{"compound": "As2BaNi2", "space_group": "#12", "system": "(001) surface plane, d_slab = 11.9 Å", "method": "PBE", "work function [eV]": 4.1}
{"compound": "ZrWC2", "space_group": "P-6m2", "system": "(11-20) surface, 4.6 Å film", "method": "PBEsol", "work function [eV]": 3.7}
{"compound": "GePt2Si", "space_group": "#99", "system": "(110) surface plane, d_slab = 7.3 Å", "method": "PBE", "work function [eV]": 4.9}
{"compound": "Ag3Zn", "space_group": "#194", "system": "(0001) surface plane, d_slab = 11.6 Å", "method": "PBEsol", "work function [eV]": 4.7}